Q: What does DFT (r2SCAN) give for Mg3FeRh4 (space group Pmmm)?
A: The nearest neighbours (Fe–Rh) is 2.56 Å and the nearest neighbours (Mg–Rh) is 2.65 Å.

Q: What does DFT (r2SCAN) give for CoFeSe₄ (space group P2₁/c, monoclinic)?
A: The nearest neighbours (Fe–Se) is 2.39 Å and the nearest neighbours (Co–Se) is 2.45 Å.

Q: What does r2SCAN+rVV10 give for CsTaI6 (space group C2/c)?
A: The nearest neighbours (Ta–I) is 2.75 Å and the nearest neighbours (Cs–I) is 4.01 Å.

Task: estimate the r2SCAN+rVV10 result for α-indium monochloride.
Answer: nearest neighbours (In–Cl) 2.85 Å